DFT results

r2SCAN+DMFT at 600 K with a fixed double counting gives Nb3Mn3ZnSi2 [P-62c] a magnetic-ion PDOS normalized to the total DOS at the poorer DMFT gap edge (0 when the gap is absent or determined by a wide band) of 0.00 %. r2SCAN predicts that BaTaCu2As3 [P2221] has a V/N of 22.4 Å³ per atom. r2SCAN+DMFT at 600 K with a fixed double counting, paramagnetic gives Co5Lu3Ca2C5 [P4_2, #77] (double counting: fixed, bands: r2scan, kelvin: 600) a paramagnetic DMFT band gap of 0.0 eV, a largest long-lived local moment along one axis in paramagnetic DMFT of 0.60 μ_B and a maximum instantaneous local moment along a single axis (DMFT) of 1.48 μ_B. r2SCAN+U predicts that TaCoNaO4 [P2_1/c, #14] has a computed band gap of 3.35 eV.